DFT results

β-Ga₂O₃, pair made of Hf incorporated on the Ga sublattice and a Ga vacancy defect, first Ga site 4-coordinate by O, mean 1.84 Å, second Ga site 4-coordinate by O, mean 1.84 Å, spin-only moments 2 μB (charge +2) and 1 μB (charge +1) / r²SCAN (remark: the spin is unsure; one charge is never the lowest (negative U); the pair isn't bound at some charges; one vibration describes it poorly; such values missed their lab check) / ħω_eff, charge state q = +2, along the +2/+1 configuration coordinate: 17 meV / S (q = +1, from the q = +2 geometry): 70 / ħω_eff, charge state q = +1, along the +2/+1 configuration coordinate: 29 meV
GaN, pair made of Be incorporated on the Ga sublattice and Ca incorporated on the Ga sublattice, spin-polarized, total moment 0 μB at charge state 0 and 1 μB at charge state -1 / DD-r2SCAN (remark: one vibration describes it poorly; such values missed their lab check) / ħω_eff, charge state q = 0, along the 0/-1 configuration coordinate: 53 meV / ħω_eff, charge state q = -1, along the 0/-1 configuration coordinate: 57 meV
rutile TiO₂, Ru incorporated on the Ti sublattice, spin-polarized, total moment 2 μB at charge state +2 and 3 μB at charge state +1 / r²SCAN (remark: depends on the cell's size; such values missed their lab check) / ħω_eff, charge state q = +2, along the +2/+1 configuration coordinate: 32 meV / reorganization energy in charge state +1, from the optimized geometry of charge state +2: 0.61 eV / S (q = +1, from the q = +2 geometry): 13 / ħω_eff, charge state q = +1, along the +2/+1 configuration coordinate: 36 meV / emission FWHM at 0 K for electron capture in charge state +2: 0.46 eV
ZnO, pair made of N incorporated on the O sublattice and a Zn vacancy defect, spin-polarized, total moment 1 μB at charge state +2 and 2 μB at charge state +1 / HISS (remark: one charge is never the lowest (negative U); the same atoms are lower as another defect; it has rearranged away from the named sites; one vibration describes it poorly; such values missed their lab check) / ħω_eff, charge state q = +2, along the +2/+1 configuration coordinate: 65 meV / ħω_eff, charge state q = +1, along the +2/+1 configuration coordinate: 26 meV
InGaZnO₄ [P2/m, #10], pair made of W incorporated on the In sublattice and the O self-interstitial, with an ordered cation distribution, In sublattice site surrounded by 6 O at 2.19 Å on average, net spin moment 1 μB when the charge is +2 and 0 μB when it is +1, in a metastable geometry when it is +1 / r²SCAN (remark: one charge is never the lowest (negative U); such values missed their lab check) / ħω_eff, charge state q = +2, along the +2/+1 configuration coordinate: 20 meV / reorganization energy in charge state +1, from the optimized geometry of charge state +2: 1.22 eV / S (q = +1, from the q = +2 geometry): 45 / ħω_eff, charge state q = +1, along the +2/+1 configuration coordinate: 23 meV
monoclinic HfO2 [P21/c], vacancy of Hf next to interstitial H, net spin 0 μB at charge +1 and 1 μB at charge 0, in a metastable form at charge +1 / DD-r2SCAN (remark: may be a broken-symmetry spin state; such values missed their lab check) / ħω_eff, charge state q = +1, along the +1/0 configuration coordinate: 25 meV / reorganization energy in charge state 0, from the optimized geometry of charge state +1: 1.25 eV / S (q = 0, from the q = +1 geometry): 39 / ħω_eff, charge state q = 0, along the +1/0 configuration coordinate: 27 meV / emission FWHM at 0 K for electron capture in charge state +1: 0.51 eV